Simulation summary

C19H21NO3 (P1, #1) / r2SCAN+rVV10 / formation energy -0.17 eV/atom
MoZn3 (Pm-3m) / DFT (r2SCAN) / mean Bader basin volume (Mo) 16.3 Å³ / mean Bader basin volume (Zn) 13.2 Å³
APP-II (NH4PO3) / r2SCAN+rVV10 / nearest neighbours (N–H) 1.03 Å / nearest neighbours (P–O) 1.49 Å
CdSn2F6 (P-1, #2) / r2SCAN+rVV10 / formation energy -2.47 eV/atom